DFT results

Formula; Symmetry; Case; Theory; Remark; Result
YNpSb₂(110); P4/mmm; 6.1 Å film; HSE06; -; "density of states within about 0.2 eV of the Fermi level 0.064 states/eV per atom; spin polarisation near the Fermi level 63.79 %; largest spin moment on one atom 3.935 μB"
CoPtPdNi; I4̄m2; -; HSE06; -; "density of states within about 0.2 eV of the Fermi level 0.383 states/eV per atom; spin polarisation near the Fermi level -48.40 %; largest spin moment on one atom 2.394 μB"
TiBi₂(101); I4/mcm; 8.9 Å film; MVS; -; density of states within about 0.2 eV of the Fermi level 0.666 states/eV per atom
Y₂SnN(112̄0); R3̄m; 7.0 Å film; r²SCAN; -; density of states within about 0.2 eV of the Fermi level 0.479 states/eV per atom
Sr₅Sn₂; -; (001)-cut slab, about 8 Å thick; WC; -; density of states within about 0.2 eV of the Fermi level 0.698 states/eV per atom
dihafnium nitride (Hf₂N); Pnnm; (001) face, 6.4 Å film; LDA+SOC; -; density of states within about 0.2 eV of the Fermi level 0.886 states/eV per atom
Zr2MoCu; P4/mmm; (110) surface, 9.4 Å film; MGGAC; -; density of states within about 0.2 eV of the Fermi level 0.930 states/eV per atom
Mg₂IrZn₂(001); C2/c; 6.6 Å film; PBEsol; doubtful; density of states within about 0.2 eV of the Fermi level 0.359 states/eV per atom
Co₂PtNi₂(101̄1); R3̄m; 4.4 Å film; r2SCAN+rVV10; -; "density of states within about 0.2 eV of the Fermi level 1.018 states/eV per atom; spin polarisation near the Fermi level -68.59 %; largest spin moment on one atom 2.138 μB"
Sc₅Sb₄Se; Immm; -; HSE06; -; density of states within about 0.2 eV of the Fermi level 0.211 states/eV per atom
Pd₅Sn; C2/m; -; PBEsol; -; "density of states within about 0.2 eV of the Fermi level 0.730 states/eV per atom; shear modulus (Hill average) 48.88 GPa; Young's modulus (Hill average) 135.0 GPa; Poisson's ratio (Hill average) 0.381; longitudinal speed of sound in a polycrystal 4.639 km/s; transverse speed of sound in a polycrystal 2.036 km/s"
Ba₅Ca; P4/mmm; -; vdW-DF2; -; density of states within about 0.2 eV of the Fermi level 1.413 states/eV per atom
Ti₂NbRu₃; -; (110)-cut slab, about 9 Å thick ({110} on the underlying cubic axes), with Co for the outermost Ru; HISS; -; density of states within about 0.2 eV of the Fermi level 0.408 states/eV per atom
Mg₄RhCu(100); I422; 12.6 Å film; rMS-RPBEl; -; density of states within about 0.2 eV of the Fermi level 0.437 states/eV per atom
ScNbB₃(001); Cmcm; 7.8 Å film; r2SCAN+D3(BJ); -; density of states within about 0.2 eV of the Fermi level 0.434 states/eV per atom
Ho2SbO2; I4/mmm; -; PBEsol+SOC; -; "density of states within about 0.2 eV of the Fermi level 1.497 states/eV per atom; largest spin moment on one atom 3.632 μB; largest orbital moment on one atom, in size 3.763 μB"